First-principles data

Crystal; Symmetry; Case; Functional; Remark; Result
Bi₃Mg₄; I4̄3d; -; BLYP; doubtful: it includes the strain energy of another functional's geometry; formation energy per atom -0.1 eV/atom
Ag₃Pd₄Te; I4/mmm; neutral Ag-on-Te antisite defect (AgTe), 32-atom supercell; r²SCAN; -; average DOS within approximately ±0.4 eV of the Fermi level 0.347 states/eV per atom
SrCaSn; F-43m; (110) surface, 16.3 Å film; HSE06; -; surface formation energy 0.6 J m⁻²
Al₃Y₂Si₂; C2/m; -; r²SCAN; -; computed band gap 0.0 eV